First-principles data

- Ti3NbAl2 (P-3m1): DFT (PBEsol) shear modulus 64 GPa, Young's modulus 165 GPa
- Al<sub>2</sub>Cu<sub>2</sub>Se<sub>3</sub>S (C2): r2SCAN meta-GGA shear modulus 33 GPa, Young's modulus 87 GPa
- Cr<sub>2</sub>Ti<sub>4</sub>Ge<sub>5</sub> (Ibam): DFT (PBEsol) shear modulus 106 GPa, Young's modulus 262 GPa
- SnHgK<sub>2</sub>Se<sub>4</sub> (I-42m): r2SCAN meta-GGA shear modulus 13 GPa, Young's modulus 33 GPa